Simulation summary

Task: estimate the r²SCAN result for a substitutional Si impurity at the P site (SiP) (next to 1 Al and 3 Ga) in Ga6AlP2As5 in No. 8 (1 in 6).
Answer: cell parameter a 17.31 Å, unit-cell parameter b 3.970 Å, unit cell dimension c 9.721 Å, average distance from the dopant site to its 4 nearest neighbors 2.392 Å and per-atom volume change ΔV/V_0 0.469 %

Q: What does r²SCAN give for a substitutional Pt impurity at the Pd site (PtPd) in PdAuIn2 in No. 123 (1 in 8)?
A: The cell parameter a is 3.355 Å, the unit cell dimension c is 6.648 Å, the average distance from the dopant site to its 8 nearest neighbors is 2.841 Å and the per-atom volume change ΔV/V_0 is 0.111 %.